Crystal & Symmetry & System & Method & Result \\
\hline
Pb2SeTe & Pmc21, #26 & +3% isotropic strain within the (100) plane & MACE-MPA-0 (machine-learned potential) & V/N 35.1 Å³/atom \\
AlB3N4 & Pm & +2% uniaxial strain along [100] & HSE06@PBE & calculated band gap 4.41 eV \\